DFT results

Task: estimate the r2SCAN meta-GGA result for Ni5Zn2Al [I4/mmm].
Answer: average Bader volume per Ni atom 12.6 Å3, average Bader volume per Zn atom 11.0 Å3 and average Bader volume per Al atom 5.3 Å3

Task: estimate the r2SCAN meta-GGA result for HfPd₂Cu [I4/mmm] (remark: metallic, and in good metals electrons carry most of the heat).
Answer: electronic heat conductivity λe at 300 K by the Wiedemann–Franz–Lorenz law 70 W m-1 K-1, Pugh ratio (K/G) 2.66, compressional wave velocity 4.68 km/s, sound velocity vT (shear mode) 2.35 km/s, Debye velocity 2.63 km/s, Debye characteristic temperature 316 K and glass limit of κ_lat 0.85 W m-1 K-1

Task: estimate the r2SCAN with spin–orbit coupling result for C₁₃H₆F₅N [P1̄].
Answer: SOC-induced valence-band spin splitting 0.00 meV, k-linear spin-splitting coefficient of the valence band 0.00 eV Å, magnitude of the conduction-band spin splitting 0.00 meV and spin-splitting strength α in the conduction band 0.00 eV Å

Q: What does r2SCAN+U give for LiCuCrF₆ [C2/c]?
A: The conduction-band effective mass is 5.80 m₀.

Task: estimate the r2SCAN meta-GGA result for TiCu₉ [C2/m].
Answer: R(450 nm) 64 %, R(550 nm) 67 %, R(633 nm) 64 % and R(650 nm) 64 %

Task: estimate the r2SCAN meta-GGA result for HfZrCo₄ [F4̄3m] (remark: metallic, and in good metals electrons carry most of the heat).
Answer: Pugh ratio (K/G) 2.10, compressional wave velocity 5.31 km/s, sound velocity vT (shear mode) 2.86 km/s, Debye velocity 3.20 km/s, Debye characteristic temperature 397 K and glass limit of κ_lat 1.1 W m-1 K-1

Task: estimate the r2SCAN meta-GGA result for Y2Pt4Ga3 [Cmce].
Answer: Ga 4p electron count per atom (filled states) 2.3 and Ga 4p-band center vs. EF (occupied states) -3.88 eV

Task: estimate the r2SCAN meta-GGA result for ScMg₂Ag [I4/mmm].
Answer: ε2^inter(0.5 eV) 77, ε2^inter(0.75 eV) 56, ε2^inter(1 eV) 38, ε2^inter(1.25 eV) 27, ε2^inter(1.5 eV) 21 and ε2^inter(2 eV) 15

Q: What does r2SCAN meta-GGA give for VZn₆ [Fm3̄m]?
A: The vanadium 3d density of states at the Fermi energy per eV per vanadium atom is 1.76 and the zinc 3d density of states at the Fermi energy per eV per zinc atom is 0.009.

Task: estimate the r2SCAN meta-GGA result for MgAg₅In₂ [I4/mmm].
Answer: plasma frequency 7.69 eV, rms electron group velocity at EF 12.6 ×10⁵ m/s, resistivity–mean free path product (ρλ) 10.8 ×10⁻¹⁶ Ω m², smallest principal plasma frequency 7.58 eV, plasma frequency along the direction where it is highest 7.91 eV and product of resistivity and electron mean free path along the most favourable axis 10.2 ×10⁻¹⁶ Ω m²

Task: estimate the r2SCAN meta-GGA result for Ag₂GaSn [P2₁/m].
Answer: computed band gap including spin-orbit coupling 0.00 eV

Task: estimate the r2SCAN+rVV10 result for CsFe₄HC₁₃O₁₃ [Cc].
Answer: electron DOS effective mass 21 m₀, effective density of states for electrons at T = 300 K 2.4e+21 cm^-3, energy distance from the lowest conduction band to the next 0.00 eV, hole density-of-states effective mass 24 m₀, effective density of states for holes at T = 300 K 2.9e+21 cm^-3 and valence-band separation Ev1 − Ev2 0.00 eV